DFT (PBEsol) predicts that CsPbI3 (I4/mcm) (+3.6% uniaxial strain along [100], other dimensions held) has an average electron effective mass of 0.17 m0.
DFT (PBE) predicts that TiMoN2 (P3m1) (-3% biaxial strain in the (0001) plane) has a V/N of 9.5 Å^3/atom.
DFT (PBEsol) predicts that Sr2TiSnO6 (I4/m) (+1.6% uniaxial strain along [001], other dimensions held) has a theoretical E_gap of 2.93 eV.
r2SCAN meta-GGA predicts that RbAgO (P4/nmm) has a theoretical minimum direct band gap of 1.004 eV.
PW91 predicts that AlGa2SbAs2 (P3m1, No. 156) ((10-10)-plane biaxial strain: +2%) (remark: doubtful: it includes the strain energy of another functional's geometry) has a strain energy Es of -3.160 meV per atom.
DFT (PBEsol) gives PbGe11 (P3m1, No. 156) a V/N of 25.2 Å^3/atom.
DFT-LDA gives HfFeGe (P-62m, No. 189) an electronic DOS in a window of about ±0.2 eV centered on the Fermi energy of 0.754 states/eV per atom, a spin polarisation near the Fermi level of 27.07 % and a maximum site-projected spin moment of 0.685 μB.
vdW-DF-C09 predicts that CaAgGe (P-62m) has an electronic DOS in a window of about ±0.2 eV centered on the Fermi energy of 0.507 states/eV per atom.